Task: estimate the HSE06 result for a (100)-oriented surface of tetragonal Sr2IrNiO6 (I4/m, No. 87) (5.5 Å film).
Answer: electron affinity χ 4.36 eV

Task: estimate the HSE06 result for the (11-20) surface of SrZrPI (R3m) (8.1 Å film) (remark: doubtful).
Answer: electron affinity χ 2.06 eV

Task: estimate the r2SCAN result for Se_S in a sheet of YSI (1 in 12).
Answer: electron affinity χ 3.70 eV

Task: estimate the HSE06 result for a (010)-oriented surface of orthorhombic YbBr2 (ytterbium dibromide) (Pnnm, No. 58) (13.5 Å film) (remark: 4f levels left out).
Answer: electron affinity χ 2.63 eV

Q: What does HISS give for the (001) surface of SrHN (Cmcm) (13.6 Å film)?
A: The electron affinity χ is 0.96 eV.

Q: What does LDA give for a (10-11)-oriented surface of rhombohedral CaTiO3 (calcium titanium trioxide) (R-3, No. 148) (4.4 Å film)?
A: The electron affinity χ is 1.70 eV.

Task: estimate the HISS result for a (010)-oriented surface of monoclinic Pb6S2SeTe3 (C2/m, No. 12) (6.6 Å film).
Answer: electron affinity χ 4.36 eV

Q: What does TASK give for a thin film exposing the (110) face of SrCaSn (about 11 Å thick)?
A: The electron affinity χ is 1.81 eV.

Q: What does mBEEF give for a (110)-oriented surface of monoclinic K2OsBr6 (dipotassium hexabromoosmate) (C2/m, No. 12) (17.6 Å film)?
A: The electron affinity χ is 5.47 eV.

Q: What does HISS+SOC give for a neutral Te vacancy in a sheet of SnTeS4 (36-atom cell)?
A: The electron affinity χ is 6.41 eV.

Q: What does HSE06 give for a (110)-oriented surface of rutile magnesium difluoride (13.1 Å film)?
A: The electron affinity χ is 2.28 eV.

Task: estimate the r2SCAN+D3(BJ) result for a sheet of CoAsO4 (C2/m) (1 layer).
Answer: electron affinity χ 5.69 eV

Task: estimate the HISS+SOC result for a (100)-oriented surface of monoclinic AuAsO3 (C2/m, No. 12) (9.7 Å film).
Answer: electron affinity χ 5.07 eV

Task: estimate the PBEsol result for the (11-20) surface of Ca2MgO3 (P-3m1) (8.1 Å film).
Answer: electron affinity χ 1.59 eV

Task: estimate the r2SCAN result for the (100) surface of RbCaSb (P4/nmm) (10.7 Å film).
Answer: electron affinity χ 1.92 eV

Task: estimate the HSE06 result for a (100)-oriented surface of tetragonal ordered CdS0.2Te0.8 (I-4m2, No. 119) (4.5 Å film).
Answer: electron affinity χ 3.41 eV

Q: What does rev-vdW-DF2 give for a 2D form of monoclinic BiSb3Se4Te2 (Cm, No. 8) (2 layers)?
A: The electron affinity χ is 5.00 eV.

Task: estimate the PBEsol result for the (110) surface of Tl2GeF6 (Fm-3m) (9.0 Å film).
Answer: electron affinity χ 3.14 eV

Q: What does HSE06 give for a (11-20)-oriented surface of trigonal K3Cl2I (P-3m1, No. 164) (4.6 Å film)?
A: The electron affinity χ is 1.39 eV.

Q: What does HSE06 give for a (010)-oriented surface of monoclinic Cs2HOCl (P2_1/m, No. 11) (9.3 Å film)?
A: The electron affinity χ is 1.10 eV.

Task: estimate the LDA result for a (11-20)-oriented surface of hexagonal SrAgP (P6_3/mmc, No. 194) (8.7 Å film).
Answer: electron affinity χ 3.15 eV

Task: estimate the WC result for a (110)-oriented surface of chalcopyrite In0.5Ga0.5Sb (8.9 Å film).
Answer: electron affinity χ 3.78 eV

Task: estimate the HISS result for a (11-20)-oriented surface of rhombohedral La2NiTiO6 (R-3, No. 148) (11.1 Å film) (remark: not the ground state).
Answer: electron affinity χ 2.13 eV

Q: What does r2SCAN give for a (11-20)-oriented surface of trigonal Cr2InCl6 (P-31m, No. 162) (12.4 Å film)?
A: The electron affinity χ is 5.63 eV.